Computed values

At the WC level, Cs2NaAsCl6 [No. 225] shows an enthalpy of formation of -1.78 eV/atom.
According to GGA-PBEsol, Ti2PdSb3 [No. 115] has a lowest q = 0 optical phonon frequency ν_opt (minus sign if imaginary) of 59.54 cm^-1.
At the r²SCAN level, wolframite-type scandium tantalate (+2% axial strain along [100] at fixed cross-section) shows an ε_s of 23.7.
At the r²SCAN level, La5In [No. 123] shows a lowest q = 0 optical phonon frequency ν_opt (minus sign if imaginary) of 35.55 cm^-1.
According to HSE, MgHg4O5 [No. 87] has a theoretical energy gap of 0.00 eV.
At the BEEF-vdW level, GeAlSbSe [No. 156] shows an elastic stiffness constant C33 of 12.98 GPa, an elastic stiffness constant C44 of 2.78 GPa and a polycrystalline Poisson's ratio ν (Hill average) of 0.246.
At the HSE level, LaSb2O4Br [No. 123] shows a theoretical E_g^dir of 2.554 eV.
According to rev-vdW-DF2, ZrTiGe [P4/nmm] has a mean density of states in a window of roughly ±0.4 eV centred on E_F of 0.843 states/eV per atom.
According to PBEsol+DMFT, SnMoTe4 [P-6m2] has a largest long-lived d-shell local moment in the paramagnetic state of 0.063 μ_B, a max. instantaneous d moment of 1.803 μ_B and a quasiparticle mass renormalization of 1.008.
According to GGA-PBEsol, CsVS2 [No. 15] has a mean density of states in a window of roughly ±0.2 eV centred on E_F of 0.555 states/eV per atom, a spin polarization ratio near the Fermi energy of -53.27 %, a Hill shear modulus of 9.48 GPa, a Young's modulus E in the Hill approximation of 24.64 GPa, a highest spin moment of any atom of 0.374 μ_B and a polycrystalline Poisson's ratio ν (Hill average) of 0.299.
According to LDA, HfTe4 [P4/mcc] has a volume per atom of 29.3 Å3/atom.
According to LDA, HfZrMo3Cr [No. 160] has a volume per atom of 16.5 Å3/atom.
At the GGA-PBEsol level, Ni4Zn3Al [No. 139] (5 GPa) shows a lowest q = 0 optical phonon frequency ν_opt (minus sign if imaginary) of 170.3 cm^-1.
According to GGA-PBEsol, WC-type niobium nitride (biaxially strained by -1% in the (10-10) plane) (remark: doubtful) has an EPC constant λ of 0.105 and an electron MFP at 300 K of 20.70 nm. Experimentally, unstrained NbN (phase not stated) has an electron–phonon coupling constant of 0.95 (femtosecond pump-probe reflectivity).
According to LDA, YCu4Ga2 [No. 139] (fixed YCu4Al2 cell) has a mean density of states in a window of roughly ±0.2 eV centred on E_F of 0.347 states/eV per atom.
At the HSE level, CsAgC2 [C2/m] shows a theoretical energy gap of 3.41 eV.
According to r2SCAN+D3(BJ), Hf2TiS3Se3 [No. 156] has a volume per atom of 22.7 Å3/atom.
At the PET-OMAD-S (machine-learned potential) level, TaWGe2Si2 [No. 65] shows a volume per atom of 14.6 Å3/atom.
According to r²SCAN, In2Al3N5 [I-4m2] (remark: without LO-TO splitting) has a maximum zone-center phonon frequency (no LO-TO splitting) of 777 cm^-1.
According to GGA-PBEsol, Cd4Zn3S5Te2 [No. 160] (ε_biax = +1% in the (0001) plane, all other strains zero) has a lowest q = 0 optical phonon frequency ν_opt (minus sign if imaginary) of 18.38 cm^-1.
At the PET-MAD-S 1.6 (machine-learned potential) level, Na2ZrF6 (sodium hexafluorozirconate) [No. 162] shows an enthalpy of formation of -3.66 eV/atom.
According to HISS+SOC, CsPbBr3 (cesium lead bromide) [No. 63] (ε_biax = +3.6% in the (010) plane, all other strains zero) has a theoretical E_g^dir of 3.137 eV.
According to PET-MAD-S 1.6 (machine-learned potential), TiTaWCu [No. 216] has a Hill shear modulus of 54.29 GPa, a Young's modulus E in the Hill approximation of 147.2 GPa, an elastic stiffness constant C11 of 218.8 GPa, an elastic stiffness constant C12 of 146.2 GPa, an elastic stiffness constant C44 of 71.15 GPa and a polycrystalline Poisson's ratio ν (Hill average) of 0.356.
According to GGA-PBEsol, YIn3Cu4O8 [R-3m] has a volume per atom of 14.1 Å3/atom.
According to r²SCAN, Mg2PbS3 [No. 164] has an enthalpy of formation of -1.29 eV/atom.
At the PET-OMAD-S (machine-learned potential) level, ZnIn4N4S [No. 160] (biaxially strained by +1% in the (0001) plane) shows a lowest q = 0 optical phonon frequency ν_opt (minus sign if imaginary) of 41.10 cm^-1.
According to PBEsol+SOC, Mo2SnS6 [P-3m1] has a mean density of states in a window of roughly ±0.2 eV centred on E_F of 0.274 states/eV per atom.
At the optB88-vdW level, SnPtS2Te2 [No. 10] shows a theoretical energy gap of 0.00 eV.
According to HSE, InAl3P2As2 [No. 38] (+3.6% uniaxial strain parallel to [100]) has a theoretical energy gap of 1.95 eV.
At the optB86b-vdW level, Sc2Pt4ZnCd [No. 65] (remark: doubtful: it includes the strain energy of another functional's geometry) shows an enthalpy of formation of -0.92 eV/atom.
According to LDA, Co4Rh [I4/m] (+2% biaxial strain in the (001) plane, other dimensions held) has a theoretical energy gap of 0.00 eV.
According to GGA-PBEsol, B2 cobalt aluminide [No. 221] (remark: without LO-TO splitting) has a maximum zone-center phonon frequency (no LO-TO splitting) of 341 cm^-1.